DFT results

(111) cleavage with Bi replacing Al atoms at the fracture plane in Al (Fm3̄m, No. 225) (Γ_Bi = 3.63 nm⁻² (1 per 4 primitive 2D cells), cell charge q = 0, cleavage between atomic planes spaced by 2.30 Å, pre-cleavage state with Bi in the host) was studied in DFT-r2SCAN (remark: the guests' form in the crystal is probably only metastable; estimated from the stress that remains), where its expansion perpendicular to the sheet equals 0.44 Å. Within DFT-r2SCAN, cleavage through a sheet of Ir on Rh sites in the (111) plane of Rh (Fm-3m) (4.0 Ir per nm² or 1 per 4 primitive cells of the plane, neutral cell, cut between atomic planes 2.19 Å apart, with Ir in the crystal before cleaving) (remark: estimated from the stress that remains) is found to have an expansion perpendicular to the sheet of 0.00 Å.